DFT results

1. Nb4TiC2N3 (space group R-3m, rhombohedral), P = 2.5 GPa: PBEsol (remark: doubtful) density of electronic states g(E) within roughly 0.2 eV on either side of the Fermi level 0.378 states/eV per atom